Crystal & System & Theory & Remark & ⁶⁷Zn quadrupolar coupling constant C_Q [MHz] \\
\hline
amorphous Ga-Zn oxide (Ga:Zn = 1:2) & Zn atom (bonded to 3 O at 1.87 to 1.95 Å), defect-free, quenched sample 4 & r²SCAN with semicore states & such values missed their lab check; a learned potential made the glass & 50.1 \\